Se1 Te2 V3 (R$\bar{3}$m, rhombohedral)
functional: r2SCAN+rVV10
maximum on-site magnetic moment: 2.55 Bohr magnetons
magnetization: 0.00 T
energy of the lowest non-ferromagnetic order relative to the ferromagnetic state: -158 meV per magnetic atom

Hf3 N3 O3 Tm1 (I2$_1$3, cubic)
functional: r2SCAN meta-GGA
crystal density: 10.13 g cm⁻³
energy above the convex hull of competing phases: 49 meV/atom